Calculations on an isolated sheet of CrOCl (Pmmn) (thickness 1 layer) with r2SCAN yield a direction-averaged hole mass m_h (harmonic mean) of 0.862 mₑ and a maximum spin magnetic moment on a single atom of 2.909 μB. With PBEsol, we obtain for nitrogen incorporated on the carbon sublattice (N_C) in NbWCSi (Pmm2) (x_N = 12.5%) a lattice constant a of 2.841 Å, a cell length b of 2.862 Å, a c lattice constant of 6.566 Å, a doped-site bond distance d_avg, averaged over the 6 nearest neighbours of 2.188 Å and a ΔV/V (per-atom volumes) of -0.354 %. Calculations on the (11-20) ZrSiC2 surface (P6_3mc) (8.3 Å thin film) with optB88-vdW yield a valence band maximum below the vacuum level of 3.65 eV. Calculations on an isolated sheet of WVS4 (C2/m) (thickness 1 layer) with optB88-vdW yield a work function of 6.08 eV. With r2SCAN, we obtain for ordered TiGe0.5Si0.5O4 (C2) a lattice constant a of 7.835 Å, a cell length b of 7.930 Å and a c lattice constant of 7.799 Å. With PBEsol, we obtain for ordered Hf0.5Zr0.5O2 (P2_1) (remark: doubtful: it includes the strain energy of another functional's geometry) a formation energy from the elements of -3.63 eV atom⁻¹. With PBEsol, we obtain for Sn5Si (P-3m1) a lattice constant a of 4.495 Å and a c lattice constant of 22.06 Å. With rigid-ion Morse (force field), we obtain for SrCaSn2O6 (I-42m) an atomic volume of 12.9 Å³/atom. Calculations on the (100) ordered Ge0.5Si0.5O2 surface (Cmmm) (12.1 Å thin film) with WC yield a calculated band gap E_g of 2.72 eV. Calculations on titanium incorporated on the tantalum sublattice (Ti_Ta) in ordered Ta0.5Nb0.5C (P4/mmm) (x_Ti = 25%) with BLYP yield a D(E) averaged from about 0.4 eV below to about 0.4 eV above E_F of 0.354 states/eV per atom. With PBEsol, we obtain for ordered Cd0.25Mg0.75O (Amm2) an incompressibility of 107 GPa. Calculations on the (100) ThCo2As2 surface (P4/nmm) (8.3 Å thin film) with LDA (remark: doubtful) yield a work function of 4.25 eV. With PET-OMAD-S (machine-learned potential), we obtain for the (001) monoclinic GaAlO3 surface (C2/m) (5.5 Å thin film) a γ_surf of 1.87 J/m². Calculations on an isolated sheet of MoSTe (Cm) (2 layers thick) with HSE06@PBE (remark: doubtful) yield a valence band maximum below the vacuum level of 4.62 eV. Calculations on the (100) surface of Y2Sc2InN5 (C2/m) (9.6 Å film) with PBE yield a work function of 3.08 eV. Calculations on ordered Sb2Se1.5Te1.5 (P-1) with PBE+D3(BJ) yield a lattice constant a of 4.151 Å, a cell length b of 7.098 Å and a c lattice constant of 10.05 Å. With PBEsol, we obtain for vacancy-ordered double perovskite Cs2SnCl6 a lattice constant a of 10.35 Å, a mass per unit volume of 3.580 g/cm^3, an avg. NN distance r_NN of 2.720 Å and a mean bond length at the Cs site for 12-fold coordination of 3.661 Å. In the lab, it shows a = 10.37 Å (K2PtCl6 type (J1_1)). With PBEsol, we obtain for the (110) W2MoSi6 surface (I4/mmm) (6.8 Å thin film) an avg. NN distance r_NN of 2.538 Å, a z_max − z_min of the slab's atomic positions of 4.623 Å and a shortest nearest-neighbor distance of 2.503 Å. Calculations on the (100) surface of CsRbO2 (Imm2) (10.5 Å film) with SevenNet-0 (machine-learned potential) yield a γ_surf of 0.30 J/m². Calculations on the (11-20) ordered Cd0.5Zn0.5Se surface (P3m1) (6.2 Å thin film) with HSE06@PBE yield a valence band maximum below the vacuum level of 6.47 eV. With vdW-DF-cx, we obtain for a thin film exposing the (110) face of BP (thickness ≈ 10 Å) an E_vac − E_CBM of 5.00 eV. With PBEsol, we obtain for the (11-20) surface of ZrTiN2 (R-3m) (9.4 Å film) a work function of 2.78 eV. With PBEsol, we obtain for titanium incorporated on the tantalum sublattice (Ti_Ta) in C15 TaCr2 (x_Ti = 12.5%) a D(E) averaged from about 0.4 eV below to about 0.4 eV above E_F of 0.883 states/eV per atom. Calculations on A15 V3Si (Pm-3n) with PBEsol (remark: doubtful) yield a D(E) averaged from about 0.4 eV below to about 0.4 eV above E_F of 1.143 states/eV per atom. Calculations on ordered Hf0.5Ti0.5GeSi (C2) with PW91 yield a D(E) averaged from about 0.2 eV below to about 0.2 eV above E_F of 0.353 states/eV per atom. With AM05, we obtain for VPtNi (C2/c) a D(E) averaged from about 0.2 eV below to about 0.2 eV above E_F of 0.769 states/eV per atom. Calculations on neutral tellurium on the sodium site (Te_Na) in NaSbTe2 (R-3m) (28-atom cell, μ_i = μ_i(pure element)) with r2SCAN yield an E_form of 2.50 eV. With LDA, we obtain for Cu3TaSeS3 (R3m) a direction-averaged hole mass m_h (harmonic mean) of 0.736 mₑ. With LDA, we obtain for the (110) NbMoCr2N2 surface (P4mm) (4.2 Å thin film) (remark: doubtful) a work function of 4.13 eV. Calculations on the (10-10) Ru2B3 surface (P6_3/mmc) (10.0 Å thin film) with PBEsol yield a γ_surf of 2.83 J/m². With PET-OMat-S (machine-learned potential), we obtain for copper incorporated on the zinc sublattice (Cu_Zn) in ordered Cd0.5Zn0.5S (R3m) (on 1 of 7 sublattice sites) a ΔE_sub of 1.52 eV. Calculations on HfZrCO (R3m) with LDA yield a D(E) averaged from about 0.4 eV below to about 0.4 eV above E_F of 0.289 states/eV per atom.